Calculated properties

With PET-OMAD-S (machine-learned potential), we obtain for Rb2YScSe4 (P2/m, monoclinic) an average volume per atom of 28.2 Å³ per atom.